Calculated properties

[RPBE] Pt4Ir3OsSi4 (space group P-43m), (111) facet: E_ads(C) from RPBE = 1.94 eV
[r²SCAN] AlGa (space group P4/nmm): E_f = 0.09 eV atom⁻¹